Simulation summary

- Cd2 Se3 Zn1 (#9): the study of doping limits (r2SCAN+rVV10, against HSE06's band edges) n-type doping limit below the conduction band minimum -0.63 eV, p-type pinning energy relative to the VBM -0.25 eV
- DyTiO3Cl (C2/m): the study of doping limits (r2SCAN, against HSE06's band edges) n-type doping limit below the conduction band minimum -0.27 eV
- CaO (F-43m): the study of doping limits (r2SCAN, against HSE06's band edges) n-type doping limit below the conduction band minimum -1.37 eV, p-type pinning energy relative to the VBM 0.01 eV, minimum of the electron and hole doping limits -1.37 eV
- bismuth copper oxyselenide (#129): the study of doping limits (r2SCAN, against HSE06's band edges) n-type doping limit below the conduction band minimum 0.48 eV
- Cd3Se2S (Cmc21): the study of doping limits (r2SCAN+rVV10, against HSE06's band edges) n-type doping limit below the conduction band minimum -0.82 eV, p-type pinning energy relative to the VBM -0.17 eV
- Al2 S5 Se1 Zn3 (#146): the study of doping limits (r2SCAN, against HSE06's band edges) n-type doping limit below the conduction band minimum 1.02 eV, p-type pinning energy relative to the VBM 0.78 eV
- zinc-blende GeSi: the study of doping limits (r2SCAN, against HSE06's band edges) n-type doping limit below the conduction band minimum -0.66 eV, p-type pinning energy relative to the VBM -1.51 eV, higher of the two doping limits, each measured into the gap from its band edge -0.66 eV
- Au2 Se4 Si1 Sr1 (#20): the study of doping limits (r2SCAN+rVV10, against HSE06's band edges) n-type doping limit below the conduction band minimum 1.01 eV
- MgTe (F-43m): the study of doping limits (r2SCAN, against HSE06's band edges) n-type doping limit below the conduction band minimum -0.12 eV, p-type pinning energy relative to the VBM 0.26 eV, minimum of the electron and hole doping limits -0.12 eV
- As4 Cd1 Ga2 Sn1 (#121): the study of doping limits (r2SCAN+rVV10, against HSE06's band edges) n-type doping limit below the conduction band minimum -0.18 eV, p-type pinning energy relative to the VBM 0.15 eV, higher of the two doping limits, each measured into the gap from its band edge 0.15 eV
- cadmium titanate (#33): the study of doping limits (r2SCAN, against HSE06's band edges) n-type doping limit below the conduction band minimum 0.64 eV, p-type pinning energy relative to the VBM 1.53 eV
- LaCuS2 (P21/c): the study of doping limits (r2SCAN, against HSE06's band edges) n-type doping limit below the conduction band minimum 1.09 eV, p-type pinning energy relative to the VBM 0.15 eV